DFT results

DFT-PBEsol predicts that AlGa2N2Sb [No. 156] has a DOS near EF (about ±0.4 eV) of 0.197 states/eV per atom.
DFT-PBE gives NiCuIn2 [P2/m] (on the lattice of NiAuIn2) a DOS near EF (about ±0.4 eV) of 0.418 states/eV per atom.
PW91 predicts that Ca2In [No. 62] has a DOS near EF (about ±0.4 eV) of 0.784 states/eV per atom.
r2SCAN+rVV10 gives Cu2PI [P-6m2] a DOS near EF (about ±0.4 eV) of 0.364 states/eV per atom.
DFT-PBE predicts that HfN6Ti2W3 [No. 156] has a DOS near EF (about ±0.4 eV) of 0.377 states/eV per atom.
DFT-PBE predicts that Mo7N8W [No. 10] (+0.5% (100) biaxial strain) has a DOS near EF (about ±0.4 eV) of 0.487 states/eV per atom, a strain energy of 1.077 meV atom⁻¹ and an avg. in-plane stress (+ = tension) of 3.623 GPa.
DFT-PBE predicts that C4Si3Ta [No. 156] (+3% uniaxial deformation along [11-20], cell otherwise fixed) has a DOS near EF (about ±0.4 eV) of 0.154 states/eV per atom, a strain energy of 12.36 meV atom⁻¹ and a uniaxial stress (tension positive) of 11.34 GPa.
DFT-PBEsol gives CHfN2Zr2 [No. 5] a DOS near EF (about ±0.4 eV) of 0.276 states/eV per atom.